GeRhTa [Pnma] was studied in WC, where its N(E) within ~0.4 eV of EF equals 0.391 states/eV per atom. Within BLYP, neutral Pb on the Y site (Pb(Y)) (8-fold site) in NiPb3Y5 [P63/mcm] (periodic cell with 36 atoms) is found to have a N(E) within ~0.4 eV of EF of 0.718 states/eV per atom. Within DFT-HSE06, NbO4Sr2 [I4/mmm] is found to have a N(E) within ~0.4 eV of EF of 0.306 states/eV per atom. LaRh4Si4Y [P4/mmm] was studied in DFT-r2SCAN, where its N(E) within ~0.4 eV of EF equals 0.445 states/eV per atom. Within DFT (LDA), Pt2Sn3 [P63/mmc] is found to have a N(E) within ~0.4 eV of EF of 0.322 states/eV per atom. Within r2SCAN+SOC, MoV6W [P4/mmm] is found to have a N(E) within ~0.4 eV of EF of 1.356 states/eV per atom. Within SG4, neutral Cu on the Pt site (Cu(Pt)) (site 1 of 4) in Cu3Pt2 [Pm] (periodic cell with 30 atoms) is found to have a N(E) within ~0.4 eV of EF of 0.541 states/eV per atom. Within DFT-r2SCAN, a neutral Ga vacancy (V(Ga)) in GaIr2Zn [Fm-3m] (periodic cell with 32 atoms) (remark: doubtful) is found to have a N(E) within ~0.4 eV of EF of 0.405 states/eV per atom. B2Mn6Si [Immm] was studied in DFT-r2SCAN, where its N(E) within ~0.4 eV of EF equals 1.020 states/eV per atom. Within r2SCAN-L, a substitutional Bi impurity at the Sb site (Bi(Sb)) in Ba3O6Sb [R-3] (1/4 substitution) is found to have a N(E) within ~0.4 eV of EF of 0.869 states/eV per atom. AlCr3Nb2 [R-3m] was studied in DFT-r2SCAN, where its N(E) within ~0.4 eV of EF equals 0.592 states/eV per atom. Within rev-vdW-DF2, Pb2Rh [I4/mcm] is found to have a N(E) within ~0.4 eV of EF of 0.586 states/eV per atom.